r2SCAN+U predicts that Li4Co3OF11 in P1 has a ⟨q_Bader⟩(Li) of 0.92 e, a ⟨q_Bader⟩(Co) of 1.94 e, a ⟨q_Bader⟩(O) of -1.03 e and a ⟨q_Bader⟩(F) of -0.77 e.

r2SCAN gives BaCu2Zn3 in Cmcm a ⟨q_Bader⟩(Ba) of 1.14 e, a ⟨q_Bader⟩(Cu) of -0.34 e and a ⟨q_Bader⟩(Zn) of -0.16 e.

r2SCAN+rVV10 gives LaSiTe3 in P21/c a ⟨q_Bader⟩(La) of 1.76 e, a ⟨q_Bader⟩(Si) of 0.73 e and a ⟨q_Bader⟩(Te) of -0.83 e.

r2SCAN+U+rVV10 predicts that Rb2NaVBr6 in Fm-3m has a ⟨q_Bader⟩(Rb) of 0.88 e, a ⟨q_Bader⟩(Na) of 0.87 e, a ⟨q_Bader⟩(V) of 1.66 e and a ⟨q_Bader⟩(Br) of -0.71 e.

r2SCAN predicts that HfIr6Ga5 in Immm has a ⟨q_Bader⟩(Hf) of 1.85 e, a ⟨q_Bader⟩(Ir) of -0.98 e and a ⟨q_Bader⟩(Ga) of 0.80 e.

r2SCAN+rVV10 predicts that PbIF in P4/nmm has a ⟨q_Bader⟩(Pb) of 1.36 e, a ⟨q_Bader⟩(I) of -0.56 e and a ⟨q_Bader⟩(F) of -0.81 e.

r2SCAN gives Ba2SrGa2 in P-3m1 a ⟨q_Bader⟩(Ba) of 0.99 e, a ⟨q_Bader⟩(Sr) of 1.16 e and a ⟨q_Bader⟩(Ga) of -1.56 e.

r2SCAN gives Y3VPd12 in P4/mmm a ⟨q_Bader⟩(Y) of 1.73 e, a ⟨q_Bader⟩(V) of 1.28 e and a ⟨q_Bader⟩(Pd) of -0.54 e.

r2SCAN+U gives VO2 in P21/c a ⟨q_Bader⟩(V) of 2.23 e and a ⟨q_Bader⟩(O) of -1.11 e.

r2SCAN gives SrCaAuAl in Amm2 a ⟨q_Bader⟩(Sr) of 1.31 e, a ⟨q_Bader⟩(Ca) of 1.33 e, a ⟨q_Bader⟩(Au) of -2.36 e and a ⟨q_Bader⟩(Al) of -0.28 e.

r2SCAN predicts that MnPd4Pt in Cmmm has a ⟨q_Bader⟩(Mn) of 1.04 e, a ⟨q_Bader⟩(Pd) of -0.13 e and a ⟨q_Bader⟩(Pt) of -0.54 e.

r2SCAN gives SrAu3Ga4 in P4/mmm a ⟨q_Bader⟩(Sr) of 1.46 e, a ⟨q_Bader⟩(Au) of -1.11 e and a ⟨q_Bader⟩(Ga) of 0.47 e.

r2SCAN gives Na3LiFeH6 in R-3m a ⟨q_Bader⟩(Na) of 0.82 e, a ⟨q_Bader⟩(Li) of 0.87 e, a ⟨q_Bader⟩(Fe) of 0.37 e and a ⟨q_Bader⟩(H) of -0.62 e.

r2SCAN+rVV10 predicts that KCaI2Br in P21/m has a ⟨q_Bader⟩(K) of 0.85 e, a ⟨q_Bader⟩(Ca) of 1.53 e, a ⟨q_Bader⟩(I) of -0.79 e and a ⟨q_Bader⟩(Br) of -0.81 e.

r2SCAN+rVV10 gives C14H16N2O6Zn in P-1 a ⟨q_Bader⟩(N) of -1.34 e, a ⟨q_Bader⟩(H) of 0.20 e, a ⟨q_Bader⟩(Zn) of 1.39 e, a ⟨q_Bader⟩(C) of 0.40 e and a ⟨q_Bader⟩(O) of -1.27 e.

r2SCAN+rVV10 predicts that Rb3CeY3Se8 in R-3m has a ⟨q_Bader⟩(Rb) of 0.80 e, a ⟨q_Bader⟩(Ce) of 1.86 e, a ⟨q_Bader⟩(Y) of 1.97 e and a ⟨q_Bader⟩(Se) of -1.27 e.